Calculated properties

Crystal  Space group  System  Theory  Electronic density of states near the Fermi level (within about 0.4 eV) [states/eV per atom]
Ba2Ti5O9  P4/mmm  Sr replacing Ba, 1 in 4  PBEsol  0.332